First-principles data

formula & symmetry & theory & result \\
\hline
NASICON-type KZr2(AsO4)3 & - & r2SCAN & computed min. direct gap 5.03 eV \\
Cu2GeSeS2 & Cc & r2SCAN+rVV10 & crystal density 4.97 g/cm³; energy relative to competing phases 2 meV per atom; cohesive energy of the solid 3.91 eV atom⁻¹ \\
orthorhombic Ca3Mo2O7 & Cmc21 & r2SCANh & enthalpy of formation -2.71 eV atom⁻¹ \\
zincochromite (zinc chromite) & - & r2SCAN & magnetic moment per atom 0.00 Bohr magnetons per atom \\